Simulation summary

According to DD-RSH-CAM, nitrogen at an interstitial site in zinc-blende boron phosphide [F-43m, #216] has a minimum N–B interatomic distance in charge state +1 of 1.40 angstrom and a minimum N–B interatomic distance in charge state -1 of 1.39 angstrom.